[r2SCAN+rVV10] a free-standing (111) film of 5 cation layers cut from monoclinic (P21/c) HfO2, with 4 × (O replaced by NH) on each face per 49 Å² cell (remark: not checked against measurements): diagonal component of the surface stress tensor along the 7.26 Å cell edge (tension positive) = 3.27 N/m, in-plane surface stress normal to the 7.26 Å lattice vector (positive = tensile) = 1.16 N/m, absolute value of the shear surface stress τ_xy with x parallel to the 7.26 Å lattice vector = 1.24 N/m